When CoSnGe in No. 216 is calculated with DFT-LDA, the density of states within about 0.4 eV of the Fermi energy is 0.580 states/eV per atom, the mixing enthalpy with respect to Fm-3m CoSn₂ and Fm-3m CoGe₂ is 45.24 meV atom⁻¹ and the largest normal-mode wavenumber at the simulation cell's Brillouin-zone center is 221.4 1/cm.

When HfPtSe₂Te₂ in No. 8 is calculated with r2SCAN+D3(BJ), the density of states within about 0.4 eV of the Fermi energy is 0.159 states/eV per atom.

When SrAuO₂ in No. 166 is calculated with DFT-LDA, the density of states within about 0.4 eV of the Fermi energy is 1.071 states/eV per atom.

We ran DFT (PBEsol) on MoCo₄Rh₂Ga in No. 123 and found that its density of states within about 0.4 eV of the Fermi energy is 1.127 states/eV per atom, its shear modulus (VRH average) is 132.2 GPa, its aggregate Young's modulus Y (VRH) is 338.9 GPa, its C11 is 465.8 GPa, its C12 is 114.4 GPa and its C13 is 195.5 GPa.

We ran DFT (PBEsol) on MoSi₅Sn₆ in No. 156 (remark: doubtful: two programs disagree under PBEsol) and found that its density of states within about 0.4 eV of the Fermi energy is 0.271 states/eV per atom and its maximum atom-resolved spin moment is 1.730 μ_B.

We ran mTASK on Ti₃W₂Si₂C₇ in No. 160 and found that its density of states within about 0.4 eV of the Fermi energy is 0.224 states/eV per atom.

When Zr₄GeSi in No. 97 is calculated with WC, the density of states within about 0.4 eV of the Fermi energy is 0.608 states/eV per atom.

When Pd₉InSb₂ in No. 164 (sheared by +4.5% between the [0001] and [1-100] axes) is calculated with DFT (PBEsol), the density of states within about 0.4 eV of the Fermi energy is 0.385 states/eV per atom, the strain-induced change in total energy is 5.163 meV atom⁻¹ and the σ_shear is 2.256 GPa.

We ran MS1 on TiCuAg in No. 194 and found that its density of states within about 0.4 eV of the Fermi energy is 0.693 states/eV per atom and its mixing enthalpy with respect to P6/mmm TiCu₂ and P6/mmm TiAg₂ is 21.90 meV atom⁻¹.

When Hf₂O in No. 58 is calculated with r2SCAN meta-GGA, the density of states within about 0.4 eV of the Fermi energy is 0.317 states/eV per atom and the largest normal-mode wavenumber at the simulation cell's Brillouin-zone center is 448.3 1/cm.

When Ca₆NiPd₂In₃ in No. 65 is calculated with HISS, the density of states within about 0.4 eV of the Fermi energy is 0.397 states/eV per atom and the largest normal-mode wavenumber at the simulation cell's Brillouin-zone center is 204.8 1/cm.

We ran DFT-LDA on Ca₂Au₂Ag₂Si₃Ge in No. 5 and found that its density of states within about 0.4 eV of the Fermi energy is 0.290 states/eV per atom.

We ran SCAN+rVV10 on Hf4ZrS9Te in P3m1 and found that its density of states within about 0.4 eV of the Fermi energy is 0.181 states/eV per atom.

When YMnFeAl₂C in No. 47 is calculated with DFT (PBEsol), the density of states within about 0.4 eV of the Fermi energy is 0.648 states/eV per atom, the electron spin polarization in an energy window around E_F is -22.31 %, the largest normal-mode wavenumber at the simulation cell's Brillouin-zone center is 597.9 1/cm and the maximum atom-resolved spin moment is 0.401 μ_B.

We ran MGGAC on TaPtSi in No. 62 and found that its density of states within about 0.4 eV of the Fermi energy is 0.483 states/eV per atom.

When W₂Mo₄Co₃Ru in No. 38 is calculated with HSE06 hybrid DFT, the density of states within about 0.4 eV of the Fermi energy is 0.326 states/eV per atom, the electron spin polarization in an energy window around E_F is -17.11 % and the maximum atom-resolved spin moment is 2.162 μ_B.

When Ge₃BiGaTe₆ in No. 160 is calculated with rev-vdW-DF2, the density of states within about 0.4 eV of the Fermi energy is 0.322 states/eV per atom.

We ran DFT (PBEsol) on MgZr₂In in No. 69 and found that its density of states within about 0.4 eV of the Fermi energy is 0.884 states/eV per atom and its largest normal-mode wavenumber at the simulation cell's Brillouin-zone center is 279.7 1/cm.

When α-Ta is calculated with HSE06 hybrid DFT, the density of states within about 0.4 eV of the Fermi energy is 1.102 states/eV per atom.

We ran HSE06 hybrid DFT on Zr₂Pt₂S₂Te₅Se in No. 8 and found that its density of states within about 0.4 eV of the Fermi energy is 0.185 states/eV per atom.

When Sr₃Ca₃Co₂CuAl₃ in No. 8 is calculated with HSE12, the density of states within about 0.4 eV of the Fermi energy is 0.563 states/eV per atom and the mixing enthalpy with respect to R3m SrCaCuAl and R3m SrCaCoAl is -2.705 meV atom⁻¹.

We ran HSEsol on Zr2VW in R-3m and found that its density of states within about 0.4 eV of the Fermi energy is 0.913 states/eV per atom and its maximum atom-resolved spin moment is 2.619 μ_B.

When rhombohedral perovskite PrNiO₃ is calculated with r2SCAN meta-GGA, the density of states within about 0.4 eV of the Fermi energy is 0.655 states/eV per atom, the electron spin polarization in an energy window around E_F is 99.93 % and the maximum atom-resolved spin moment is 1.678 μ_B.

When LaPdHgGa₂ in No. 22 is calculated with DFT (PBEsol), the density of states within about 0.4 eV of the Fermi energy is 0.609 states/eV per atom and the largest normal-mode wavenumber at the simulation cell's Brillouin-zone center is 226.6 1/cm.